Calculated properties

Q: What does r2SCAN on r2SCAN+rVV10 geometries give for a surface W atom (bonded to 10 W, and to Si of the adsorbate; level with the adsorbate-free surface's top heavy atom) beside intact adsorbed SiH2Cl2 on clean W(110) (adsorbed at an areal density of 0.88/nm²) (remark: at best metastable, as a reacted form is lower)?
A: The initial-state Bader charge of W (no core hole) is 0.06 e and the Bader charge on W in the core-hole state, including the charge of the hole is -0.54 e.